Computed values

HfO2 (Pbcn, SG 60) with tin at 6.25% of cation sites, on a (001) polar-phase template at -2% epitaxial strain, in its own energetically favored orientation, one Hf30Sn2O64 quasirandom configuration by GGA-PBEsol (remark: not checked against measurements) -> theoretical band gap (counting any defect levels) 4.3 eV
rs-AlN with 8.33 cation% In and 8.33 cation% Y, relaxed lattice parameters and positions (zero stress), one Al40In4Y4N48 SQS, no configurational averaging by HSE06 on r2SCAN+rVV10 geometries (remark: this method missed its lab check) -> theoretical band gap (counting any defect levels) 4.2 eV
bilayer with ZrS2 below and HfSSe above, AbC AcB stacking, HfSSe layered Se-Hf-S from the bottom, stacking written from the bottom layer up, anion sites capitalized, lattice mismatch fully accommodated by strain by HSE06 on r2SCAN+rVV10 geometries (remark: not checked against measurements) -> theoretical band gap 1.3 eV
polar orthorhombic (Pca21) Hf0.5Zr0.5O2, on a (011) polar-phase template at +1% epitaxial strain, in its own energetically favored orientation, one Hf16Zr16O64 quasirandom configuration by r2SCAN+rVV10 (remark: not checked against measurements) -> theoretical band gap 4.5 eV
ZrSSe-on-GaSe heterobilayer in the AbbA CbA stacking, ZrSSe planes S-Zr-Se bottom to top, stacking written from the bottom layer up, anion sites capitalized, lattice mismatch fully accommodated by strain by LDA (remark: not checked against measurements) -> theoretical band gap 0.5 eV
beryllium-doped Hf0.5Zr0.5O2, antipolar orthorhombic phase (Pbca), 3.12% of cation sites doped, 1.56% of oxygen sites vacant as compensation, on a (111) polar-phase template at -2% epitaxial strain, in its own energetically favored orientation, one Zr16Hf15BeO63 quasirandom configuration by HSE06 on r2SCAN+rVV10 geometries (remark: not checked against measurements) -> theoretical band gap (counting any defect levels) 5.5 eV
Sr-deficient perovskite SrZrO3 with 1 Sr-site vacancy and 2 Sr-site Bi per 8 f.u., configuration: lowest-energy found, stress: none, space group: Pm by LDA (remark: not checked against measurements) -> theoretical band gap 3.4 eV
polar orthorhombic (Pca21) ZrO2 with Ca on 6.25% of the cation sites and Mo on 6.25% of the cation sites, stress-free, one quasi-random Zr28Ca2Mo2O64 cell by r²SCAN (remark: not checked against measurements) -> theoretical band gap (counting any defect levels) 2.3 eV
Hf0.75Zr0.25O2 with the monoclinic P21/c structure and 6.25% cationic substitution by Ti, relaxed lattice parameters and positions (zero stress), one Hf23Zr7Ti2O64 SQS, no configurational averaging by HSE (remark: not checked against measurements) -> theoretical band gap (counting any defect levels) 4.7 eV
wurtzite GaN co-doped with Be (12.5% of cation sites) and Ti (12.5% of cation sites), stress-free, one Ga36Be6Ti6N48 SQS, homogeneous ferroelectric reversal along the path through the layered-hexagonal nonpolar reference by HSE06 on r2SCAN+rVV10 geometries -> theoretical band gap (at the transition state) 2.4 eV
wurtzite polymorph of AlN with P substituting for 4.17 of every 100 anions, Al48P2N46 supercell, cell shape and volume relaxed to zero stress by HSE06 on r2SCAN+rVV10 geometries (remark: this method missed its lab check) -> theoretical band gap (counting any defect levels) 4.7 eV
wurtzite GaN with Ca on 8.33% of the cation sites and Nb on 4.17% of the cation sites, stress-free, one quasi-random Ga42Ca4Nb2N48 cell by HSE (remark: this method missed its lab check) -> theoretical band gap (counting any defect levels) 2.8 eV
Hf0.5Zr0.5O2 in the tetragonal P42/nmc structure with Sr replacing 3.12% of the cations, charge-balanced by vacancies on 1.56% of the O sites, on a (001) polar-phase template at -3% epitaxial strain, in its own energetically favored orientation, one Zr16Hf15SrO63 quasirandom configuration by HSE06 on r2SCAN+rVV10 geometries (remark: not checked against measurements) -> theoretical band gap (counting any defect levels) 5.6 eV
wurtzite AlN with Mg on 16.7% of the cation sites and Si on 16.7% of the cation sites, (0001) film at +2% biaxial strain, one quasi-random Al32Mg8Si8N48 cell, uniform polarization reversal through the layered hexagonal structure by HSE06 on r2SCAN+rVV10 geometries -> theoretical band gap (at the transition state) 4.2 eV
Zn-Zr codoped zincblende Al0.75Sc0.25N with 2.08% and 2.08% of the cations replaced, respectively, relaxed lattice parameters and positions (zero stress), one Al34Sc12ZrZnN48 SQS, no configurational averaging by HSE06 on r2SCAN+rVV10 geometries (remark: this method missed its lab check) -> theoretical band gap (counting any defect levels) 3.5 eV
ZrSSe on SnSe2 with the S plane at the interface (S-Zr-Se upward), AbC AbC stacking, stacking written from the bottom layer up, anion sites capitalized, lattice mismatch fully accommodated by strain by HSE06 on r2SCAN+rVV10 geometries (remark: not checked against measurements) -> theoretical band gap 1.3 eV